Calculated properties

Crystal & Symmetry & System & Method & Result \\
\hline
Co2NiPd2Pt5Cu6 & #1 & - & HSE06 & calculated band-gap energy 0.00 eV \\
Mo3S3I & #148 & Se_{I} center, substituted fraction x = 1/4 & HSE06 & DOS within ~0.4 eV of E_F 0.367 states/eV per atom \\
(110)-oriented Ti2WAl surface & #123 & d_slab = 6.8 Å & r2SCAN & work function Φ 4.65 eV \\
TiSnSSe3 & #8 & sheet, 2L & optB88-vdW & work function Φ 5.99 eV \\